First-principles data

According to r²SCAN, vanadium (V, which isn't a vacancy) on Hf's site in HfO2 (space group Pca21) has a QTAIM charge of the V atom with the defect in the +1 charge state of 2.37 e, a QTAIM charge of the V atom with the defect in the 0 charge state of 2.19 e, a QTAIM charge of the V atom with the defect in the -1 charge state of 1.96 e and a QTAIM charge of the V atom with the defect in the -2 charge state of 1.56 e.
According to r²SCAN, substitutional vanadium in Ge has a QTAIM charge of the V atom with the defect in the -1 charge state of 1.00 e.
At the HSE level, vanadium on W's site beside O on Se's site in free-standing monolayer 2H-WSe2 (remark: such sites, shapes and spins missed their lab check) shows a q_Bader(V), charge state -1 of 1.41 e, a separation between the O atom and its closest neighbour, V, for q = -1 of 2.00 angstrom and a q_Bader(O), charge state -1 of -1.18 e.
At the r²SCAN level, vanadium replacing zirconium in ZrO₂ (space group P4₂/nmc, No. 137) shows a QTAIM charge of the V atom with the defect in the +1 charge state of 2.33 e, a QTAIM charge of the V atom with the defect in the 0 charge state of 2.17 e, a QTAIM charge of the V atom with the defect in the -1 charge state of 1.94 e and a QTAIM charge of the V atom with the defect in the -2 charge state of 1.56 e.
At the r²SCAN level, vanadium replacing silicon in β-Si₃N₄ shows a QTAIM charge of the V atom with the defect in the +1 charge state of 2.06 e, a QTAIM charge of the V atom with the defect in the 0 charge state of 1.92 e, a QTAIM charge of the V atom with the defect in the -1 charge state of 1.73 e and a QTAIM charge of the V atom with the defect in the -2 charge state of 1.46 e.